First-principles data

| Crystal | Symmetry | System | Method | Lattice thermal conductivity along c at 300 K by the Boltzmann equation in r2SCAN [W/(m K)] | Rise in the lattice thermal conductivity in r2SCAN with dispersion forces at 300 K with one isotope of each element [%] |
|---|---|---|---|---|---|
| Hg2BeTe3 | Cc, No. 9 | temperature: 300 | r2SCAN+rVV10 | 0.64 | 0.2 |